Formula	Space group	System	Theory	Calculated band gap [eV]
SnCl$_4$ (stannic chloride)	P2/c	keeping the ZrCl$_4$ lattice	PBE+D3(BJ)	2.34
La8O8STe3	P4/mmm	-	GGA-PBEsol	1.95